Simulation summary

DFT-PBEsol predicts that a monoclinic barium tungsten oxide(001) slab (P21/m) (film thickness 21.8 Å) has an ionization potential of 6.52 eV.
DFT-PBEsol gives the (100) surface of Pb2SeTe (Pmmn) (17.7 Å film) an ionization potential of 4.60 eV.
DFT-PBEsol predicts that a rhombohedral RbSbTe2(11-20) slab (R3m) (film thickness 6.7 Å) has an ionization potential of 4.10 eV.
DFT (r2SCAN) gives a monoclinic SrSbS2I(010) slab (P21/m) (film thickness 15.7 Å) an ionization potential of 5.37 eV.
mTASK gives an ultrathin sheet of monoclinic magnesium metagermanate (P21/m) (2-layer) an ionization potential of 8.22 eV.
hybrid DFT (HSE06) gives a rhombohedral LaZnPS(11-20) slab (R-3m) (film thickness 8.6 Å) an ionization potential of 4.72 eV.
DFT-PBEsol predicts that a neutral Au vacancy in a sheet of AuInTe2 (32-atom cell) has an ionization potential of 4.96 eV.
DFT (LDA) predicts that an ultrathin sheet of monoclinic WMo2Se4Te2 (Cm) (1-layer slab) (remark: doubtful) has an ionization potential of 5.72 eV.
r2SCAN+D4 predicts that a monoclinic Cd3HgS3Se(010) slab (Cm) (film thickness 6.3 Å) has an ionization potential of 6.12 eV.
vdW-DF3-opt2 gives a tetragonal Ga5P4As(100) slab (I-4m2) (film thickness 7.8 Å) an ionization potential of 5.40 eV.
MS1 predicts that an ultrathin sheet of orthorhombic Tl2O2ClBr (Pmm2) (2-layer) (remark: doubtful) has an ionization potential of 7.58 eV.
DFT (LDA) gives a sheet of Zr2TiS6 an ionization potential of 6.43 eV.
r2SCAN+D3(BJ) gives an ultrathin sheet of monoclinic rhodium bromide (C2/m) (3-layer) an ionization potential of 6.33 eV.
r2SCAN+rVV10 predicts that a monoclinic NaO2Cl(100) slab (C2/c) (film thickness 8.7 Å) has an ionization potential of 5.51 eV.
DFT-PBEsol gives a neutral O monovacancy (site 1 of 3) in a sheet of diarsenic trioxide (20 atoms/cell) an ionization potential of 5.34 eV.
HISS predicts that a tetragonal RbMgBi(100) slab (P4/nmm) (film thickness 9.9 Å) has an ionization potential of 3.62 eV.
DFT-PBEsol predicts that a monoclinic Rb3LuF6(010) slab (C2/m) (film thickness 13.1 Å) has an ionization potential of 6.56 eV.
HISS predicts that a (001) thin film of CaMgS2 (approximately 8 Å thick, indexed in the unit cell of the ordered structure) has an ionization potential of 6.10 eV.
OFR2 gives a monoclinic hafnium dioxide(100) slab (C2/m) (film thickness 7.7 Å) an ionization potential of 6.89 eV.
DFT-PBEsol predicts that the (100) surface of SnSe3 (P21/m) (11.1 Å film) has an ionization potential of 4.72 eV.
hybrid DFT (HSE06) predicts that an orthorhombic ScAsSe(001) slab (Pnma) (film thickness 4.5 Å) has an ionization potential of 5.83 eV.
DFT (r2SCAN) gives the (100) surface of CsTl2NbTe4 (I-42m) (16.4 Å film) an ionization potential of 5.36 eV.
rVV10 predicts that an ultrathin sheet of monoclinic Mo3S2SeTe3 (Cm) (1-layer slab) (remark: doubtful) has an ionization potential of 5.52 eV.
N12 predicts that the (001) surface of MgZnSi2O6 (C2/c) (7.4 Å film) has an ionization potential of 6.08 eV.
DFT-PBEsol gives a baddeleyite-type TaNO(100) slab (film thickness 9.8 Å) an ionization potential of 6.85 eV.
DFT (LDA) predicts that the (010) surface of Cs2PdS2 (Immm) (18.4 Å film) has an ionization potential of 3.71 eV.
hybrid DFT (HSE06) predicts that an orthorhombic RaBiO2I(100) slab (Cmcm) (film thickness 9.2 Å) has an ionization potential of 5.02 eV.
DFT (r2SCAN) gives an orthorhombic Sr3SeTe2(010) slab (Immm) (film thickness 13.0 Å) an ionization potential of 4.62 eV.
mBEEF predicts that a trigonal InGa3P3Sb(11-20) slab (P3m1) (film thickness 8.1 Å) has an ionization potential of 5.38 eV.
r2SCAN+rVV10 gives an ultrathin sheet of CdCl2-type cobalt dichloride (1-layer slab) an ionization potential of 6.90 eV.
MS1 gives an ultrathin sheet of monoclinic GeBiSbTe4 (Pm) (1-layer slab) (remark: doubtful) an ionization potential of 5.19 eV.
SG4 predicts that an orthorhombic CaPb4S5(010) slab (Immm) (film thickness 8.8 Å) has an ionization potential of 4.17 eV.